[r²SCAN, with the LDA for the positron] Y4PtS2 (Cmcm): positron lifetime in the perfect crystal = 194 ps
[r²SCAN, with the LDA for the positron] NbCoSi (Pnma): positron lifetime in the perfect crystal = 111 ps
[r²SCAN, with the LDA for the positron] Mg6GaO8 (Fm-3m): positron lifetime in the perfect crystal = 177 ps
[r²SCAN, with the LDA for the positron] SbSF (Pna2_1): positron lifetime in the perfect crystal = 207 ps